Simulation summary

- TiSi4TaC6 in P3m1, phosphorus substituting for silicon (PSi) (site 1 of 4), 1 of 16 replaced: r2SCAN unit cell dimension a 3.149 Å, cell length c 15.93 Å, avg. dopant–NN distance (4 neighbors) 1.857 Å, ΔV/V (per-atom volumes) -0.303 %
- Tl2PdF6 in P-3m1, lead substituting for thallium (PbTl), 1 of 6 replaced: r2SCAN+rVV10 ΔE_sub -0.80 eV
- Cd2Sr3P4 in C2/m: PBEsol heat of formation -0.83 eV atom⁻¹
- AuIr3Y2Si4 in C222, germanium substituting for silicon (GeSi) (site 2 of 3), 1 of 12 replaced: PET-MAD-S 1.6 (machine-learned potential) ΔE_sub 0.62 eV
- Al2Sc4Lu2N in I4/mmm: PET-OMAD-S (machine-learned potential) bulk modulus K 76 GPa
- Au6Pd5 in C2/m, copper substituting for palladium (CuPd) (next to 6 Au and 6 Pd), 1 of 15 replaced: HSE12 mean density of states in a window of roughly ±0.4 eV centred on E_F 0.292 states/eV per atom
- AlAgRuTi in I-4m2, neutral antisite silver on the titanium sublattice (AgTi), cell size N_atoms = 36: r2SCAN average outward breathing displacement of the defect's nearest neighbours 0.028 Å, greatest distance moved by any host atom 0.200 Å
- CoMn2Ba3O9 in R3m, neutral missing barium atom (VBa) (site 2 of 3), 30-atom supercell, referenced to the pure elements: PBEsol ΔE_f 7.81 eV
- AgCr2Se4 in I4_1/amd: PBEsol+DMFT largest persistent d-electron local moment in the paramagnet 3.115 μ_B, max. d-shell μ_inst 3.359 μ_B
- pentatitanium trisilicide in I4/mcm, tin substituting for silicon (SnSi) (10-fold site), 1 of 12 replaced: r2SCAN+rVV10 mean density of states in a window of roughly ±0.4 eV centred on E_F 1.002 states/eV per atom
- MoTiGe4 in Pmn2_1: rVV10 (remark: doubtful: it includes the strain energy of another functional's geometry) energy of mixing ΔE_mix (reference states: TiGe2 and MoGe2, both in space group Pnma) 41.16 meV/atom
- ordered Hg0.5Zn0.5Te in P6_3mc, aluminum substituting for zinc (AlZn), 1 of 8 replaced: r2SCAN unit cell dimension a 4.498 Å, cell length c 14.76 Å, avg. dopant–NN distance (4 neighbors) 2.692 Å, ΔV/V (per-atom volumes) 1.226 %
- MoV4Zr in F-43m, tantalum substituting for vanadium (Ta(V)), 1 of 16 replaced: optB86b-vdW mean density of states in a window of roughly ±0.4 eV centred on E_F 1.275 states/eV per atom
- InPd2Y2 (100) in P4/mbm, 15.3 Å slab: HSE06 computed E_g 0.00 eV
- In3BN4 in P-43m, neutral In vacancy, 64-atom cell: r2SCAN average outward breathing displacement of the defect's nearest neighbours 0.116 Å, greatest distance moved by any host atom 0.142 Å
- InTl2ScBr6 in R3, selenium substituting for bromine (SeBr) (site 2 of 2), 1 of 18 replaced: LDA total magnetization of the cell 0.994 μ_B, largest single-site spin moment (m_max) 0.408 μ_B